When Cd4Sn2S3Se3 (Cm) is calculated with MACE-MPA-0 (machine-learned potential), the lowest optical phonon at the zone centre (negative if imaginary) is -48.38 cm⁻¹.